| compound | space group | method | result |
|---|---|---|---|
| Mn-Pd compound MnPd7 | Cmmm | optPBE-vdW | density of states N(E) averaged over approximately EF ± 0.2 eV 1.502 states/eV per atom; near-EF spin polarization 7.56 %; largest atomic spin magnetic moment 3.817 μB |
| ordered CaAl1.5Ga2.5 | Amm2 | rSCAN | density of states N(E) averaged over approximately EF ± 0.2 eV 0.217 states/eV per atom |